DFT results

| Compound | Symmetry | Functional | Remark | Result |
|---|---|---|---|---|
| (0001)-oriented rhombohedral Pb2Pd3Se2 surface | R-3m, No. 166 | the study of adsorption in HSE06 (starting from r²SCAN's structures) | - | energy of adsorption of OH from the Heyd–Scuseria–Ernzerhof (HSE06) functional 0.45 eV; HSE06-calculated oxygen adsorption energy ΔE_O 2.34 eV; HSE06 adsorption energy difference E_ads(O) − E_ads(OH) 1.90 eV |
| (111)-oriented cubic NZn2Zr4 surface | Fd-3m, No. 227 | the study of adsorption in HSE06 (starting from r²SCAN's structures) | on one of two sides that nearly tie | energy of adsorption of OH from the Heyd–Scuseria–Ernzerhof (HSE06) functional -2.534 eV; HSE06 adsorption energy difference E_ads(H) − E_ads(OH) 1.06 eV |